DFT results

Calculations on orthorhombic intermetallic MgPb (1 0 0) in No. 51 (8.0 Å thick) with DFT (r2SCAN) (remark: doubtful: it includes the strain energy of another functional's geometry) yield a surface energy per unit area of 0.40 J m⁻².

With r2SCAN+D3(BJ), we obtain for a 2D slab of rhombohedral Ga2TeSe in No. 160 (3L) (remark: doubtful) an ionization energy of 4.67 eV.

Calculations on c-BN (1 1 0) (5.1 Å thick) with DFT-PBEsol (remark: doubtful: it includes the strain energy of another functional's geometry) yield a surface energy per unit area of 3.02 J m⁻².

With DFT-PBEsol, we obtain for KCu4S3 in P4/mmm a cell parameter a of 3.814 Å and a unit-cell parameter c of 9.196 Å. In the lab, it shows a = 3.908, c = 9.28 Å (KCu4S3 type, single crystal, X-ray diffraction).

With DFT-PBE, we obtain for the (110) surface of Li2AgCd in F-43m (4.6 Å film) (remark: doubtful) an electronic density of states near the Fermi level (within about 0.2 eV) of 0.366 states/eV per atom.

Calculations on monoclinic Ru2GeSi (0 0 1) in No. 4 (14.5 Å thick) with DFT-PBE yield a surface energy per unit area of 2.09 J m⁻².

Calculations on a Sb_Sn center (next to 2 Ge and 2 Sn) in monoclinic tin germanide (Sn3Ge7) in No. 8 (11.1% Sb substitution) with DFT (LDA) yield an electronic density of states near the Fermi level (within about 0.4 eV) of 0.115 states/eV per atom.

Calculations on orthorhombic potassium iron sulfide (KFe2S3) in No. 63 with DFT (LDA) (remark: doubtful) yield an electronic density of states near the Fermi level (within about 0.4 eV) of 0.609 states/eV per atom.